Simulation summary

formula & space group & case & theory & remark & result \\
\hline
monoclinic AgZrSi2O7 & C2, #5 & - & r2SCAN & - & mean force-constant self-term for Ag 128 N/m; mean force-constant self-term for Zr 354 N/m; mean force-constant self-term for Si 695 N/m; mean force-constant self-term for O 301 N/m \\
cubic Ga4Sb3As & P-43m, #215 & holes & r2SCAN+SOC & The undoped crystal's own electrons and holes change the coefficient by 10 μV/K or more up to 10¹⁹ per cm³ at 300 K, up to 10¹⁹ at 600 K and up to 10²⁰ at 900 K, and the second set's often at heavier doping and lower temperature too. Those values, of which some even have their sign reversed, hang on the overlap, and on giving electrons and holes the same relaxation time. r2SCAN can close a real gap. HSE06 gives these bands a gap of 0.27 eV & 900 K Seebeck coefficient when doped to 1e+18 carriers per cubic centimeter -4 μV K⁻¹; 900 K Seebeck coefficient when doped to 1e+19 carriers per cubic centimeter 31 μV K⁻¹; 900 K Seebeck coefficient when doped to 1e+20 carriers per cubic centimeter 152 μV K⁻¹; 900 K Seebeck coefficient when doped to 1e+21 carriers per cubic centimeter 78 μV K⁻¹ \\
GeSiO4 & P3121 & - & r2SCAN & - & Tr(ε_∞)/3 2.60; average static dielectric constant 5.2; average polar optical phonon (POP) energy 82 meV; average phonon energy 62 meV \\
GaPSe4 & I-4 & at 600 K & r2SCAN+rVV10 & - & wavenumber below which modes carry 50% of the heat in a polycrystal with 100 nm grains 41 cm⁻¹; wavenumber below which modes carry 90% of the heat in a polycrystal with 100 nm grains 95 cm⁻¹ \\